Computed values

monoclinic MoPt2Se4Te2 (No. 8) | r2SCAN+rVV10 | spin polarisation near the Fermi level: 6.42 % | largest spin moment on one atom: 1.086 μB
rhombohedral Ta2Fe3Co (No. 166), parallel spins | PBEsol (remark: doubtful) | spin polarisation near the Fermi level: 6.18 %
orthorhombic Sr2Ti2O5 (No. 47), in the unit cell of Ba2Ti2O5 | r2SCAN (remark: doubtful) | spin polarisation near the Fermi level: 60.24 %
BaRhTeO6 (P312) | WC | spin polarisation near the Fermi level: -87.91 % | largest spin moment on one atom: 0.580 μB
rhombohedral BaMoF6 (No. 148) | EV93 | spin polarisation near the Fermi level: 100 % | largest spin moment on one atom: 1.773 μB
Fe3AlN4 (R3m), +1.2% biaxial strain in the (0001) plane | PBEsol (remark: doubtful: the run may have ended in a false, metastable or unconverged electronic or spin state) | spin polarisation near the Fermi level: -2.48 %
rhombohedral ZrW3CrN5 (No. 160) | TM | spin polarisation near the Fermi level: 13.26 % | largest spin moment on one atom: 2.668 μB
hexagonal Mn6NiBi2 (No. 189) | HISS (remark: doubtful) | spin polarisation near the Fermi level: 22.95 %
tetragonal MnFeIr2Co2Pb2 (No. 115) | PBEsol | spin polarisation near the Fermi level: -55.59 % | largest spin moment on one atom: 3.573 μB
trigonal NiCoAl4 (No. 156) | LDA | spin polarisation near the Fermi level: -6.93 % | largest spin moment on one atom: 0.573 μB
rhombohedral CuAgIrBr6 (No. 146), -1.2% biaxial strain parallel to (0001) | LDA (remark: doubtful: the smearing may have much effect on the result) | spin polarisation near the Fermi level: -19.89 % | largest spin moment on one atom: 0.207 μB
hexagonal Pt3Ni (No. 194), at a pressure of 8 GPa | PBEsol | spin polarisation near the Fermi level: -41.38 % | largest spin moment on one atom: 0.602 μB
tetragonal FeIr8 (No. 139), +1% biaxial strain parallel to (001) | r2SCAN | spin polarisation near the Fermi level: 15.18 % | largest spin moment on one atom: 3.128 μB | mean in-plane stress, positive in tension: 5.581 GPa
CoPtZnO4 (Imma) | PBEsol (remark: doubtful) | spin polarisation near the Fermi level: -54.11 %